DFT results

D022 VPd3 [I4/mmm] / BEEF-vdW (remark: doubtful: it includes the strain energy of another functional's geometry) / formation enthalpy: -0.19 eV/atom
ScTiAu2 [Pmm2], 1 + 1 superlattice / PBEsol / net magnetic moment μ: 0.12 μ_B/atom
SnS₂ [I4̄2d, tetragonal] / r2SCAN / calculated band-gap energy: 2.37 eV [observed: SnS2 (hexagonal, P-3m1): band gap = 2.3 eV]
Co₂CuPtNi₂Si₆ [Pc, monoclinic], 2/2 SL / r2SCAN / average distance from Pt to its 10 nearest neighbors: 2.593 Å / average distance from Cu to its 10 nearest neighbors: 2.567 Å
CuBSeS [P4̄, tetragonal], 2/2 SL / B3LYP / median of the optical transition energies: 7.090 eV
Hf₄ZnSn [P4/mmm, tetragonal], 1/1 SL / HSE06 / density of states N(E) averaged over approximately EF ± 0.4 eV: 0.434 states/eV per atom
Ti₂TaWMo₂Co₂ [Pmm2, orthorhombic], 2/2 SL / PBEsol / net magnetic moment μ: 0.18 μ_B/atom
TaVMo₂Mn₂Ge₂ [P4̄m2, tetragonal], 1/1 SL / PBEsol / density of states N(E) averaged over approximately EF ± 0.4 eV: 0.830 states/eV per atom / electron spin polarization in an energy window around EF: -31.19 % / largest atomic spin magnetic moment: 1.600 μB